Calculated properties

Formula, Space group, System, Method, Result
Rb3Cl2Br, #187, -, GGA-PBE, c33 29.62 GPa; c44 6.79 GPa
Si3CGe2, #156, -, LDA, c33 261.9 GPa; c44 62.07 GPa
Mg2HfSiO6, #146, lattice fixed to that of Mg2TiSiO6, GGA-PBE, "c33 266.1 GPa; c44 92.83 GPa; VRH Poisson's ratio 0.280; longitudinal wave velocity of the polycrystalline aggregate 7.348 km s⁻¹; speed of sound (shear waves, polycrystal) 4.063 km s⁻¹; elastic Debye temperature θ_D 630.8 K"
Li2CdSnPb2, #160, -, GGA-PBE, "c33 53.42 GPa; c44 6.79 GPa; VRH Poisson's ratio 0.389; longitudinal wave velocity of the polycrystalline aggregate 2.414 km s⁻¹; speed of sound (shear waves, polycrystal) 1.029 km s⁻¹; elastic Debye temperature θ_D 117.6 K"
ReMoO6, #99, lattice fixed to that of WMoO6, GGA-PBEsol, "c33 87.13 GPa; c44 55.97 GPa; VRH Poisson's ratio 0.236; longitudinal wave velocity of the polycrystalline aggregate 6.415 km s⁻¹; speed of sound (shear waves, polycrystal) 3.769 km s⁻¹; elastic Debye temperature θ_D 516.8 K"
Hf2SnSiO8, #119, -, GGA-PBEsol, "c33 446.2 GPa; c44 54.53 GPa; VRH Poisson's ratio 0.354; longitudinal wave velocity of the polycrystalline aggregate 6.411 km s⁻¹; speed of sound (shear waves, polycrystal) 3.046 km s⁻¹; elastic Debye temperature θ_D 447.8 K"
PbSi2C3, P3m1, -, PW91, c33 363.1 GPa; c44 90.14 GPa
PbLaAlO4, #107, -, r²SCAN, "c33 214.8 GPa; c44 35.00 GPa; VRH Poisson's ratio 0.342; longitudinal wave velocity of the polycrystalline aggregate 5.384 km s⁻¹; speed of sound (shear waves, polycrystal) 2.641 km s⁻¹; elastic Debye temperature θ_D 376.2 K"